Computed values

(213) MgBeSn2P4 surface in I-4 by r2SCAN+rVV10 (remark: may be polar) => surface energy 1.07 J/m^2
(111) Hf2Ga surface in I4/mcm by DFT-r2SCAN => surface energy 2.04 J/m^2
HfZr5Si4 in P4/m, (111) surface by DFT-r2SCAN => surface energy 2.10 J/m^2
ZrRhBi in F-43m, (100) surface by DFT-r2SCAN (remark: may be polar) => surface energy 1.73 J/m^2
(11-1) LaNb3O9 surface in C2/m by r2SCAN+rVV10 => surface energy 1.17 J/m^2
(111) Zr3Al3N surface in Fd-3m by DFT-r2SCAN => surface energy 1.70 J/m^2
(031) Hg5Pb surface in Pmmn by r2SCAN+rVV10 => surface energy 0.51 J/m^2
(001) Ag3SbO4 surface in P4_122 by DFT-r2SCAN => surface energy 0.72 J/m^2
(0001) CaGa2H2 surface in P-3m1 by r2SCAN+rVV10 => surface energy 0.85 J/m^2
(100) Ti4Zn2O surface in Fd-3m by DFT-r2SCAN => surface energy 1.86 J/m^2
Mn2Pd5Zn in Cmmm, (110) surface by DFT-r2SCAN => surface energy 1.72 J/m^2
(210) In3AlAs4 surface in P-43m by DFT-r2SCAN => surface energy 0.86 J/m^2
(012) Sc3Cu surface in Pnma by DFT-r2SCAN => surface energy 1.60 J/m^2
In3AlO6 in R-3, (12-32) surface by DFT-r2SCAN => surface energy 1.47 J/m^2
Er2Rh12Ge7 in P-6, (12-31) surface by DFT-r2SCAN => surface energy 1.68 J/m^2
SrBON in P21/c, (10-3) surface by DFT-r2SCAN => surface energy 0.98 J/m^2